O6 Os1 Sr3 (P1̄), (010) surface, terminated by O over Sr; DFT-r2SCAN; work function: 3.75 eV
As1 O1 Y1 Zn1 (P4/nmm), point defect O_As; DFT-HSE06; transition level above valence band (+1/-1): 0.76 eV; transition level below conduction band (+1/-1): 1.04 eV
Li₀.₅Ag₀.₅TaO₃ (R3c), random solid solution; DFT-r2SCAN; mixing energy: 26.3 meV/atom; interaction parameter: 0.526 eV per shared site; density: 8.23 g/cm³; volume above Vegard's law: 2.3 %
orthorhombic strontium zirconium trioxide (Pnma), point defect Oᵢ; r2SCAN with HSE06 band edges; unpaired electrons (charge +2): 0.00; unpaired electrons (charge +1): 1; unpaired electrons (charge 0): 0.00; unpaired electrons (charge -2): 0.00
C11b Ti₂Pd; DFT-r2SCAN; energy of formation: -0.45 eV per atom
KLiYF5 (P21/c), (010) surface, ending in Li over F, F, K, F, F and F, from the bulk band edges; DFT-HSE06; electron affinity: -0.63 eV
Ni2FeSe6 (C2/m); r2SCAN+rVV10; energy of formation: -0.30 eV per atom
Ag2In2Se3S (C2); r2SCAN+rVV10 with HSE06 band edges; p type limit above valence band: 0.09 eV; n type limit below conduction band: -0.13 eV